DFT results

gaseous Si(OMe)3(StBu), name: (tert-butanethiolato)trimethoxysilane / binary-encounter-Bethe (BEB) theory on Hartree-Fock orbitals with an ωB97M-V threshold (remark: not checked against measurements) / Maxwellian electron-impact ionization rate coefficient at Te = 2 eV: 5.6e-16 m³/s / Maxwellian electron-impact ionization rate coefficient at Te = 3 eV: 4.6e-15 m³/s / Maxwellian electron-impact ionization rate coefficient at Te = 5 eV: 3.2e-14 m³/s / Maxwellian electron-impact ionization rate coefficient at Te = 10 eV: 1.8e-13 m³/s
(100) surface of copper carrying 1.0 Cl per nm² on the terrace, etch step *CuCl + *Cl → CuCl2(g) (the Cu is an adatom, and takes Cl from the terrace), cell area 1.01 nm² / rev-vdW-DF2//r2SCAN+rVV10 (remark: not checked against measurements; a higher saddle may lie on the way; its electronic state is in doubt; the open-shell product is less sure) / overall activation barrier including product desorption (maximum energy increase from any state to a subsequent one): 3.25 eV